First-principles data

fcc Pt; optB88-vdW; stiffness matrix element C44: 57.56 GPa [measured: C44 = 76.5 GPa (single crystal, 300 K)]
tetragonal CsAuCl3 perovskite (space group No. 139); GGA-PBE; lowest zone-center optical phonon frequency (negative if imaginary): 29.46 cm^-1
orthorhombic LaHfNO2 (space group No. 74); GGA-PBEsol; formation energy: -2.85 eV atom⁻¹
trigonal AlB2P3 (space group No. 156), -1% axial strain in the [0001] direction; PW91; directionally averaged hole effective mass (harmonic mean): 0.366 m_e
rhombohedral LaY4N5 (space group No. 166), +1% (0001) biaxial strain; PET-MAD-S 1.6 (machine-learned potential); E(ε) − E(0): 3.087 meV per atom; average in-plane stress (σxx + σyy)/2 (tensile > 0): 3.171 GPa
anti-CdCl2-type Cs2O (space group R-3m), -2.25% biaxial strain in the (0001) plane; r²SCAN; average electron effective mass: 0.39 m_e
tetragonal ordered GaP0.5As0.25Sb0.25 (space group No. 111); GGA-PBE; θD from elastic constants: 337.8 K
alpha-Si3N4, (0001) biaxial strain, ε∥ = -2.25%, ε⊥ = 0; SevenNet-0 (machine-learned potential); E(ε) − E(0): 18.13 meV per atom; average in-plane stress (σxx + σyy)/2 (tensile > 0): -12.72 GPa